Calculated properties

WC run on Co2Cu2MoTa3 (#99) finished: calculated band gap = 0.00 eV